When one NO molecule in amorphous TiSi2O6 network is calculated with r²SCAN on r²SCAN+rVV10 geometries (remark: not checked against measurements; a learned potential made the glass; the search can miss sites where the gas takes an electron or reacts; in some cells counted from a lower form of the glass, or the top is approximate, as no saddle converged), the barrier to diffusion (highest point of the easiest path through the glass, relative to the lowest site, median over 5 cells) is 1.11 eV.